crystal	symmetry	system	theory	remark	result
Cd3Zn2STe4	Cm	-	vdW-DF3-opt1	doubtful: it includes the strain energy of another functional's geometry	ΔE_f -0.43 eV/atom
Sr2SnO2SeS	Cm, monoclinic	-1% biaxial strain in the (100) plane	r2SCAN meta-GGA	-	distance from tin to the furthest atom in its first coordination sphere 1.988 angstrom; strain component in the direction normal to (100) 0.711 %
LuScAu2O6	P2/m	-	rMS-RPBEl	-	calculated bandgap 0.30 eV
Au-In-Sn compound AuInSn	P63mc, hexagonal	-	r2SCAN meta-GGA	-	ΔE_f -0.13 eV/atom
Cd5S2Se2Te	R3m	-	PET-MAD-S 1.6 (machine-learned potential)	-	lowest zone-centre optic mode frequency (negative when imaginary) 36.81 cm⁻¹
rubidium yttrium indium sulfide (RbY2InS4)	P-6m2, hexagonal	+2% biaxial strain in the (11-20) plane, other dimensions held	r2SCAN meta-GGA	-	total (electronic + ionic) dielectric constant 21.3
AlWN3	Ama2	-	GGA-PBEsol	-	calculated bandgap 1.48 eV
tantalum tungsten niobium phosphide (TaWNb2P4)	Fmm2, orthorhombic	on the lattice of TaWMo2P4	r2SCAN meta-GGA	-	⟨d_NN⟩ 2.459 angstrom; ⟨d⟩ from the Nb site to its 6 NNs 2.481 angstrom